First-principles data

Within DFT-r2SCAN, the Ca-La-Ag-Ga compound CaLaAgGa in F-43m, No. 216 is found to have a CIE L* of 82, an a* of -7, a CIELAB yellow-blue coordinate b* of 1 and a chroma C* of 7.
Within DFT-r2SCAN, Hf1 Nb1 P2 Si2 in P4mm, No. 99 is found to have a CIE L* of 73, an a* of 0.00, a CIELAB yellow-blue coordinate b* of -5 and a chroma C* of 5.